DFT results

We ran r²SCAN on an extra Ir atom in amorphous LaAlO3 (charge +3, mean over cells' lowest sites) (remark: a learned potential made the glass) and found that its Bader charge of Ir is 1.27 e and its total magnetisation is 1 Bohr magnetons.
We ran r2SCAN on r2SCAN+rVV10 geometries on a surface Ir atom (bonded to 9 Ir, and to N of the adsorbate; 1.2 Å below the adsorbate-free surface's top heavy atom) beside reacted SiH2(NMe2)2 (split into C4H12N2Si (on Ir and O), H (on O) and H (on Ir)) on Ir(111)-(2×2)-O (θ = 1/4, fcc sites) (adsorbed at a surface density of 0.98 × 10¹⁴ per cm²) (remark: other products may be lower) and found that its ground-state QTAIM charge of Ir is 0.12 e and its Bader charge on Ir in the core-hole state, including the charge of the hole is -0.04 e.